Simulation summary

According to LAK on r2SCAN geometries, a Ga atom (bonded to 4 O; 3.55 Å from the defect) at an O vacancy (charge 0; the missing O was bonded to 3 In and 1 Zn; nearest metals In at 1.7 Å, Zn at 1.7 Å, In at 2.3 Å, In at 2.6 Å and Ga at 3.6 Å) in amorphous InGaZnO4 (remark: such values missed their lab check; a learned potential made the glass; the sign means little, as η is near 1) has a ⁷¹Ga QCC (C_Q) of 13.2 MHz.